DFT results

At the r²SCAN level, an O atom (bonded to 1 In and 3 Zn; to 3 Zn without the defect; 3.25 Å from the defect) at interstitial H (charge -1; as a hydroxyl; nearest metals Zn at 2.5 Å, Ga at 2.5 Å, In at 2.6 Å, In at 2.7 Å and Zn at 3.0 Å) in low-density a-InGaZnO₄ (ρ = 5.24 g/cm³) (remark: such values missed their lab check; a learned potential made the glass; metals trap two of the electrons, and in HSE06 such forms are almost never as stable as charge +1; includes a lasting rearrangement of the glass) shows a ¹⁷O C_Q of 2.75 MHz and an EFG tensor asymmetry of 0.38.